Within HSE06 ΔSCF on r2SCAN geometries, an O atom (neighbours Zn at 2.05 Å (which has 4 O), In at 2.09 Å (6 O), In at 2.09 Å (6 O), In at 2.19 Å (6 O)) in In-Zn-O in the amorphous phase (In:Zn at. ratio 5:1) (pristine structure from quench run 2) (remark: not checked against measurements; a learned potential made the glass) is found to have an oxygen 1s core-level binding energy minus its mean value in the film without defects of 0.07 eV.
Within r2SCAN ΔSCF, a hydroxyl's O at interstitial H (charge +1) in a-InGaZnO (In:Ga:Zn = 5:1:6) (remark: a learned potential made the glass; without the cell's charged background, about 0.2 eV higher per unit of positive charge; some sites include a lasting rearrangement of the glass) is found to have an O 1s BE shift vs. the defect-free film's O mean (average of 16 sites) of 1.58 eV, an O 1s chemical shift with respect to the average O 1s binding energy in the defect-free film, lowest of 16 sites of 1.15 eV, a maximum ΔEB(O 1s) over 16 sites, referenced to the mean for O in the defect-free film of 2.09 eV, an O 1s core-level binding energy shift relative to the O average in the defect-free film, averaged over the 8 sites bonded to 2 In and 1 Zn of 1.57 eV and an O 1s core-level binding energy shift relative to the O average in the defect-free film, averaged over the 5 sites bonded to 1 In and 2 Zn of 1.41 eV.
An O atom (in C10H14CuO4; bonded to C, and to 2 Mo of the surface; O-C 1.45 Å, O-surface Mo 2.10 to 2.18 Å) of the adsorbed product of the step Cu(acac)2 → Cu(acac)* + acac* on uncovered (110) face of molybdenum (at a coverage of 0.89/nm²) was studied in PBEsol ΔSCF on r2SCAN+rVV10 geometries (remark: not checked against measurements; the product may have lower forms), where its ΔBE(O 1s) vs. O bonded to 2 H in gas-phase H2O, after adding the work function Φ of the adsorbate-free surface equals -3.85 eV.
Interstitial Ru in alpha-Al2O3 (R-3c) (charge +2, atom: O with 4 Al at 1.89 to 2.07 Å and 1 Ru at 2.05 Å, 2.0 Å from the defect) was studied in PBEsol ΔSCF on r2SCAN geometries (remark: such values missed their lab check), where its ΔBE(O 1s) vs. defect-free bulk equals 1.23 eV.
Within r2SCAN ΔSCF, an O atom (neighbours Ga at 1.84 Å (which has 4 O), Ga at 1.89 Å (4 O), In at 2.23 Å (5 O); 2.31 Å from the defect) at interstitial H (charge -1; as H on metal; nearest metals Ga at 1.6 Å, In at 1.8 Å, Ga at 3.3 Å, In at 3.3 Å and In at 3.5 Å) in In-Ga-O in the amorphous phase (In:Ga at. ratio 1:1) (remark: not checked against measurements; a learned potential made the glass; usually not the lowest form at this charge; includes a lasting rearrangement of the glass; without the cell's charged background, about 0.2 eV higher per unit of positive charge) is found to have an oxygen 1s core-level binding energy minus its mean value in the film without defects of -0.21 eV.
An O atom (in C2F3O2; bonded to C; accepting an H bond from O) of the adsorbed product of the step OH* + CF3COOH → O2CCF3* + H2O on amorphous SiO2 surface at a coverage of 4.1 OH per nm² (at a coverage of 0.69/nm²) was studied in r2SCAN ΔSCF on r2SCAN+rVV10 geometries (remark: not checked against measurements; one small patch, and a learned potential made the glass; the surface is metastable, as it has a lower form; the product may have lower forms), where its O 1s binding energy shift relative to O bonded to C in gas-phase CF3COOH equals -0.52 eV, its O 1s CLS in the initial-state approximation, relative to O bonded to C in isolated CF3COOH molecules equals 0.53 eV and its final-state contribution to the O 1s core-level shift relative to O bonded to C in gas-phase CF3COOH equals -1.05 eV.
Within PBEsol ΔSCF on r2SCAN geometries, Si-site B neighboring N-site O in beta-silicon nitride (charge 0, on the N site with 3 Si at 1.73 Å, atom: O with 2 Si at 1.65 Å, part of the defect) (remark: such values missed their lab check) is found to have an O 1s core-level shift with respect to O_N in the +1 charge state of -2.28 eV.
Within LAK ΔSCF on r2SCAN geometries, an O atom (neighbours In at 2.05 Å (which has 5 O), In at 2.08 Å (5 O), In at 2.15 Å (6 O)) in a-InGaZnO (In:Ga:Zn = 2:1:2) (pristine structure from quench run 3) (remark: not checked against measurements; a learned potential made the glass) is found to have an oxygen 1s core-level binding energy minus its mean value in the film without defects of -0.31 eV.
An O atom (bonded to 2 Zr at 2.03 to 2.09 Å and 1 Hf at 2.12 Å; 4.1 Å into the amorphous Hf0.5Zr0.5O2 from the SiO2/Hf0.5Zr0.5O2 interface nearest the channel's upper face) in a stack of film of Hf0.5Zr0.5O2 on SiO2-covered Si(001) was studied in r2SCAN ΔSCF on HSE06 geometries (remark: atoms' shifts narrowly missed their lab check; one small model of the interface; a final state kept from drawing electrons into an empty level; includes this model's interface dipole), where its ΔBE(O 1s) vs. the interior mean of the a-SiO2 on the channel's top surface equals -1.18 eV.
Within PBEsol ΔSCF on HSE06 geometries, an O atom (bonded to 3 Al at 1.76 to 1.86 Å; 3.2 Å from the defect's centre; 5.2 Å into the amorphous Al2O3 from the interface at the Ga face (0001) of Al0.25Ga0.75N) at an O vacancy (charge +2; 3.9 Å into the amorphous Al2O3 from the interface at the N face (000-1) of Al0.25Ga0.75N) in a stack of Al2O3 on Al0.25Ga0.75N(0001) (remark: atoms' shifts narrowly missed their lab check; one small model of the interface; the glass has partly ordered; includes a wider rearrangement of the stack; atoms move off their sites) is found to have a ΔBE (O 1s, same atom, with defect minus without) of 2.36 eV, an initial-state O 1s binding energy shift relative to the same atom in the defect-free structure of 2.14 eV and a final-state (screening) contribution to the O 1s binding energy shift relative to the same atom in the defect-free structure of 0.22 eV.
An O atom (in ClMoO2; bonded to Mo; accepting an H bond from O; one of 2 alike) of the adsorbed product of the step O-H* + MoO2Cl2 → O-MoO2Cl* + HCl on OH/H2O-terminated GaN(0001) (3:1, one adsorbate on each top Ga atom) (at a coverage of 0.95/nm²) was studied in HSE06 ΔSCF on r2SCAN+rVV10 geometries (remark: not checked against measurements; the slab has an unscreened polarization field; the surface is metastable, as it has a lower form; the product may have lower forms), where its O 1s binding energy shift relative to O bonded to Mo in gas-phase MoO2Cl2 equals -3.43 eV.
Within r2SCAN ΔSCF, an O atom (neighbours Zn at 1.86 Å (which has 4 O), Zn at 1.90 Å (4 O), Zn at 1.93 Å (4 O); 2.78 Å from the defect) at an O vacancy holding one H (charge -1; as H on metal; the missing O was bonded to 4 Zn; nearest metals Zn at 1.8 Å, Zn at 1.8 Å, Zn at 2.2 Å, Zn at 2.7 Å and Zn at 3.3 Å) in Ga-Zn-O in the amorphous phase (Ga:Zn at. ratio 1:5) (remark: not checked against measurements; a learned potential made the glass; metals trap two of the electrons, and in HSE06 such forms are almost never as stable as charge +1; without the cell's charged background, about 0.2 eV higher per unit of positive charge) is found to have an oxygen 1s core-level binding energy minus its mean value in the film without defects of -0.60 eV.
An O atom (of a hydroxyl; neighbours In at 2.11 Å (which has 4 O), In at 2.13 Å (5 O); H at 0.964 Å; 0.96 Å from the defect) at an O vacancy holding two H (charge +2; as one H on metal and a hydroxyl; the missing O was bonded to 2 In and 2 Zn; nearest metals In at 2.0 Å, In at 2.2 Å, Zn at 2.2 Å, Zn at 2.3 Å and Ga at 3.4 Å) in amorphous InGaZnO4 of low density (5.24 g/cm³) was studied in r2SCAN ΔSCF (remark: a learned potential made the glass; without the cell's charged background, about 0.2 eV higher per unit of positive charge), where its oxygen 1s core-level binding energy minus its mean value in the film without defects equals 1.47 eV.
An O atom (bonded to 2 Si at 1.63 to 1.65 Å with an angle of 143°; 4.8 Å from the defect's centre; 0.6 Å into the amorphous SiO2 from the interface) at a regular Si-Si bond with added S (charge 0; 1.6 Å into the Si from the interface) in a stack of (001)Si/SiO2 structure (model no. 2) was studied in r2SCAN ΔSCF on HSE06 geometries (remark: atoms' shifts narrowly missed their lab check; one small model of the interface; the passivant doesn't stay bonded at the defect; the named bond stays whole, and another breaks), where its oxygen 1s binding energy minus its average over the interior of the amorphous SiO2 lacking the defect equals -0.88 eV.
Within PBEsol ΔSCF on r2SCAN+rVV10 geometries, an O atom (in ClMoO2; bonded to Mo, and to Hf of the surface; one of 2 alike) of the adsorbed product of the step O-H* + MoO2Cl2 → O-MoO2Cl* + HCl on HfO2(-111) (monoclinic, hydroxylated, 2.3 terminal OH nm⁻² + 2.3 bridging OH nm⁻²) (at a coverage of 0.76/nm²) (remark: not checked against measurements; the product may have lower forms) is found to have an O 1s binding energy shift relative to O bonded to Mo in gas-phase MoO2Cl2 of -2.42 eV.
Sc on In's site in bixbyite In2O3 (Ia-3) (charge 0, on the In site with 6 O at 2.13 to 2.23 Å, atom: O with 3 In at 2.13 to 2.20 Å and 1 Sc at 2.20 Å, 2.2 Å from the defect) was studied in r2SCAN ΔSCF (remark: such values missed their lab check), where its ΔBE(O 1s) vs. defect-free bulk equals -0.11 eV, its initial-state term of ΔEB(O 1s) (defective minus perfect crystal) equals -0.20 eV and its final-state contribution to the O 1s core-level shift relative to the perfect crystal equals 0.09 eV.